Simulation summary

- 4H-CSi, Al_{Si}-B_{C} complex, 4H polytype, charge +4, C3v symmetry, atom: the defect's B, with 4 C, 1 Al and 3 Si as neighbours: r2SCAN ωE (stiffest axis, all other atoms clamped) 746 cm⁻¹, second-highest vibrational wavenumber from the single-atom partial Hessian (all other atoms frozen) 537 cm⁻¹, lowest vibrational wavenumber from the single-atom partial Hessian (all other atoms frozen) 524 cm⁻¹